C6H6In2I2Se4 (P-1, No. 2) (at 1 GPa) was studied in rVV10, where its volume equals 18.2 Å³ per atom. Within optB88-vdW, Ag3PSe4 (Pmn21) (-1.5% biaxial strain in the (001) plane) is found to have a computed lowest direct band-gap energy E_dir of 0.634 eV. C2Cl16Si6 (P-1, No. 2) was studied in r²SCAN+D3(BJ)-ATM, where its volume equals 24.7 Å³ per atom. Within optB86b-vdW, Sn4SeS5Te2 (P1, No. 1) (on the lattice of Pt4SeS5Te2) is found to have a near-Fermi-level density of states (DOS, window half-width ≈ 0.4 eV) of 0.230 states/eV per atom.